Crystal; Symmetry; Theory; Formation energy from the elements [eV atom⁻¹]; experiment
rhombohedral SiC (silicon carbide); #166; DFT-r2SCAN; 0.08; SiC (phase not stated): formation enthalpy = -65.3 kJ/mol, or -0.338 eV/atom (298 K)